{"formula": "Al4PAsSb2", "sg": "Cm", "xc": "MACE-MPA-0 (machine-learned potential)", "Hill shear modulus [GPa]": 30.49, "E_VRH [GPa]": 79.22, "VRH Poisson's ratio": 0.299, "Vickers hardness (empirical model) [GPa]": 4.604, "longitudinal wave speed cL in a polycrystal [km s⁻¹]": 5.342, "polycrystalline shear wave velocity [km s⁻¹]": 2.860}
{"formula": "PdWP2", "sg": "P63/mmc", "xc": "PET-OMat-S (machine-learned potential)", "Hill shear modulus [GPa]": 62.06, "E_VRH [GPa]": 165.6, "c11 [GPa]": 222.4, "c12 [GPa]": 118.3, "c13 [GPa]": 138.8, "c33 [GPa]": 277.6}
{"formula": "CdZn4Se4Te", "sg": "Imm2", "xc": "Stillinger-Weber (force field)", "Hill shear modulus [GPa]": 28.01, "E_VRH [GPa]": 73.51, "VRH Poisson's ratio": 0.312, "longitudinal wave speed cL in a polycrystal [km s⁻¹]": 4.331, "polycrystalline shear wave velocity [km s⁻¹]": 2.263, "Debye temperature from elastic constants [K]": 258.4}
{"formula": "orthorhombic Co10NiPtAl4 intermetallic", "sg": "Imm2", "xc": "SevenNet-l3i5 (machine-learned potential)", "Hill shear modulus [GPa]": 45.54, "E_VRH [GPa]": 126.6, "largest normal-mode wavenumber at the simulation cell's Brillouin-zone center [cm⁻¹]": 336.2, "formation energy referenced to the Amm2 phases of Co5NiAl2 and Co5PtAl2 [meV/atom]": 3.496, "VRH Poisson's ratio": 0.390, "longitudinal wave speed cL in a polycrystal [km s⁻¹]": 5.475}
{"formula": "Mg2SiGeO6", "sg": "Cm", "xc": "rigid-ion Morse (force field)", "remark": "doubtful: it relaxed to a cell whose proportions differ from the given one's by over 8%", "Hill shear modulus [GPa]": 62.84, "E_VRH [GPa]": 163.7, "largest normal-mode wavenumber at the simulation cell's Brillouin-zone center [cm⁻¹]": 934.9, "VRH Poisson's ratio": 0.303, "longitudinal wave speed cL in a polycrystal [km s⁻¹]": 7.558, "polycrystalline shear wave velocity [km s⁻¹]": 4.021}
{"formula": "monoclinic Sr2MgPt2Sn3 intermetallic", "sg": "Cm", "xc": "PET-OMat-S (machine-learned potential)", "Hill shear modulus [GPa]": 28.95, "E_VRH [GPa]": 73.87, "VRH Poisson's ratio": 0.276, "longitudinal wave speed cL in a polycrystal [km s⁻¹]": 3.458, "polycrystalline shear wave velocity [km s⁻¹]": 1.923, "Debye temperature from elastic constants [K]": 217.8}
{"formula": "TaNb3N4O4", "sg": "C2", "xc": "SevenNet-l3i5 (machine-learned potential)", "Hill shear modulus [GPa]": 43.34, "E_VRH [GPa]": 120.8, "largest normal-mode wavenumber at the simulation cell's Brillouin-zone center [cm⁻¹]": 827.8, "formation energy referenced to the I41md phases of TaNO and NbNO [meV/atom]": -0.146, "VRH Poisson's ratio": 0.394, "longitudinal wave speed cL in a polycrystal [km s⁻¹]": 6.470}
{"formula": "monoclinic calcium ruthenium oxide Ca2Ru3O8", "sg": "C2/m", "xc": "MACE-MPA-0 (machine-learned potential)", "Hill shear modulus [GPa]": 35.82, "E_VRH [GPa]": 97.44, "VRH Poisson's ratio": 0.360, "longitudinal wave speed cL in a polycrystal [km s⁻¹]": 5.666, "polycrystalline shear wave velocity [km s⁻¹]": 2.651, "Debye temperature from elastic constants [K]": 379.7}
{"formula": "rhombohedral calcium iron bismuth oxide CaFe2BiO6", "sg": "R3", "xc": "GGA-PBEsol", "remark": "doubtful", "Hill shear modulus [GPa]": 66.18, "E_VRH [GPa]": 172.5, "c11 [GPa]": 265.4, "c12 [GPa]": 133.6, "c13 [GPa]": 88.91, "c33 [GPa]": 193.6}
{"formula": "monoclinic ordered Ta0.5Nb0.5MoAs4", "sg": "Pm", "xc": "MACE-MPA-0 (machine-learned potential)", "Hill shear modulus [GPa]": 85.11, "E_VRH [GPa]": 214.9, "largest normal-mode wavenumber at the simulation cell's Brillouin-zone center [cm⁻¹]": 259.2, "formation energy referenced to the P2/m phases of NbMoAs4 and TaMoAs4 [meV/atom]": -0.881, "VRH Poisson's ratio": 0.263, "longitudinal wave speed cL in a polycrystal [km s⁻¹]": 5.620}
{"formula": "triclinic ordered CoPTe0.625Se0.375", "sg": "P1", "xc": "GGA-PBEsol", "Hill shear modulus [GPa]": 101.0, "E_VRH [GPa]": 244.4, "largest normal-mode wavenumber at the simulation cell's Brillouin-zone center [cm⁻¹]": 437.4, "formation energy referenced to the Pbca phases of CoPSe and CoPTe [meV/atom]": 19.89, "VRH Poisson's ratio": 0.210, "longitudinal wave speed cL in a polycrystal [km s⁻¹]": 6.233}
{"formula": "orthorhombic Mg2S2TeZn", "sg": "Cmc21", "xc": "GGA-PBEsol", "Hill shear modulus [GPa]": 18.70, "E_VRH [GPa]": 50.40, "VRH Poisson's ratio": 0.347, "longitudinal wave speed cL in a polycrystal [km s⁻¹]": 4.796, "polycrystalline shear wave velocity [km s⁻¹]": 2.319, "Debye temperature from elastic constants [K]": 267.8}
{"formula": "tetragonal Ga2S2Se", "sg": "I41md", "xc": "r²SCAN", "Hill shear modulus [GPa]": 22.33, "E_VRH [GPa]": 54.33, "c11 [GPa]": 76.86, "c12 [GPa]": 12.92, "c13 [GPa]": 13.57, "c33 [GPa]": 56.07}
{"formula": "hexagonal Co2AgAl intermetallic", "sg": "P-6m2", "xc": "PET-OMat-S (machine-learned potential)", "Hill shear modulus [GPa]": 53.04, "E_VRH [GPa]": 139.9, "c11 [GPa]": 208.0, "c12 [GPa]": 116.3, "c13 [GPa]": 70.94, "c33 [GPa]": 228.7}
{"formula": "Cs2RbK2LiBi2", "sg": "R3m", "xc": "MACE-MPA-0 (machine-learned potential)", "Hill shear modulus [GPa]": 5.45, "E_VRH [GPa]": 14.22, "largest normal-mode wavenumber at the simulation cell's Brillouin-zone center [cm⁻¹]": 403.0, "formation energy referenced to the R-3m phases of Rb3K2LiBi2 and Cs3K2LiBi2 [meV/atom]": -2.007, "VRH Poisson's ratio": 0.303, "longitudinal wave speed cL in a polycrystal [km s⁻¹]": 2.184}
{"formula": "orthorhombic Sn", "sg": "Cmcm", "xc": "r²SCAN", "Hill shear modulus [GPa]": 20.27, "E_VRH [GPa]": 51.49, "VRH Poisson's ratio": 0.270, "Vickers hardness (empirical model) [GPa]": 3.061, "longitudinal wave speed cL in a polycrystal [km s⁻¹]": 3.527, "polycrystalline shear wave velocity [km s⁻¹]": 1.980, "measured": "Sn (I41/amd): Young's modulus 50 GPa (293 K, annealed), Poisson's ratio 0.34 (298 K), Vickers hardness 5 kgf/mm², longitudinal speed of sound 3320 m/s (298 K, rolled), transverse speed of sound 1.67 km/s (298 K); Sn (tetragonal, I41/amd): shear modulus 18 GPa (298 K)"}